Simulation summary

## tetragonal NaMgAs (space group P4/nmm)
r²SCAN results
low-frequency dielectric constant: 15.9